Simulation summary

CaO(100) on a TiO2(100) (P4_2/mnm) substrate, lattice match 2
functional: r2SCAN+rVV10
work of separation (WoS): 0.397 J/m²
shortest nearest-neighbor distance across the interface: 2.63 Å
interfacial dipole energy: -1.05 eV

Ce(111)/LiYF4(112) interface
functional: r2SCAN+rVV10
remark: this method failed a lab check: a work of adhesion's change between two substrates
interfacial cleavage energy: 0.730 J/m²
W_adh (upper limit 2 × metal surface energy): 0.729 J/m²
wetting angle θ: 119 °

Re(10-10) on a Co2Si(101) substrate, lattice match 2
functional: r2SCAN+rVV10
work of separation (WoS): 5.59 J/m²
shortest nearest-neighbor distance across the interface: 2.30 Å
contact potential difference V_CPD: -0.155 eV

InP(110) on a Li2S(110) substrate
functional: r2SCAN+rVV10
work of separation (WoS): 1.19 J/m²
shortest nearest-neighbor distance across the interface: 2.48 Å
interfacial dipole energy: 1.04 eV

FePd(100) on a PtO2(100) substrate
functional: r2SCAN+rVV10
remark: this method failed a lab check: work of separation
work of separation (WoS): 3.77 J/m²

P-3m1 SnS2(0001) on P63/mmc MoSe2(0001), fit 2
functional: r2SCAN+rVV10
work of separation (WoS): 0.264 J/m²
shortest nearest-neighbor distance across the interface: 3.48 Å
interfacial dipole energy: 0.249 eV

KF(100) on a SiGe(110) substrate, lattice match 2
functional: r2SCAN+rVV10
work of separation (WoS): 0.167 J/m²
shortest nearest-neighbor distance across the interface: 3.35 Å
interfacial dipole energy: -0.370 eV

CdBr2(0001) [4H polytype] on an InSiTe3(0001) substrate
functional: r2SCAN+rVV10
work of separation (WoS): 0.227 J/m²
shortest nearest-neighbor distance across the interface: 4.04 Å
interfacial dipole energy: -0.0294 eV

SnO2(100) on a TeO3(01-12) substrate, lattice match 2
functional: r2SCAN+rVV10
work of separation (WoS): 1.67 J/m²
shortest nearest-neighbor distance across the interface: 1.92 Å
interfacial dipole energy: -1.42 eV

Pbam PbZrO3(001) on F-43m AlP(100)
functional: r2SCAN+rVV10
work of separation (WoS): 1.76 J/m²
shortest nearest-neighbor distance across the interface: 1.76 Å
interfacial dipole energy: -2.09 eV

K(110)/ε-TaN-type TaN(10−11) interface
functional: r2SCAN+rVV10
interfacial cleavage energy: 1.02 J/m²
W_adh (upper limit 2 × metal surface energy): 0.265 J/m²
wetting angle θ: 0 °
interlayer distance at the interface: 2.15 Å

PbSe(111) on a MgTe(10-10) substrate
functional: r2SCAN+rVV10
work of separation (WoS): 0.603 J/m²
shortest nearest-neighbor distance across the interface: 2.65 Å
interfacial dipole energy: -1.13 eV